DFT results

compound & symmetry & system & functional & remark & ω_max(Γ) [cm-1] \\
\hline
Na2Ca2SbBi & P4mm & - & PBEsol & without LO-TO splitting & 206 \\
Au2NaKSe2 & Amm2 & - & r2SCAN+D3(BJ) & without LO-TO splitting & 236 \\
RuMgSi2O6 & C2/m & - & PBEsol & without LO-TO splitting & 1040 \\
MgYScNi2 & I-4m2 & on the lattice of MgYScPt2 & r²SCAN & without LO-TO splitting & 319 \\
Y2Ni3P4 & P-4m2 & - & PBEsol & without LO-TO splitting & 410 \\
tetragonal WO3 & P4/ncc & -1.5% uniaxial strain along [110] & PBEsol & without LO-TO splitting & 1060 \\
half-Heusler BiRhTi & - & - & PBEsol & without LO-TO splitting & 211 \\
AuCd-type PtNb & - & +5.4% [010]/[001] shear strain & PBEsol & without LO-TO splitting & 214 \\
Hg4Se2STe & Pm & - & Stillinger-Weber (force field) & without LO-TO splitting & 325 \\
Sn2PtS6 & P-3m1 & - & rVV10 & without LO-TO splitting & 337 \\
InSr2Ba & I4/mmm & - & r²SCAN & without LO-TO splitting & 105 \\
VGeAs & I4mm & - & PET-OMAD-S (machine-learned potential) & without LO-TO splitting & 255 \\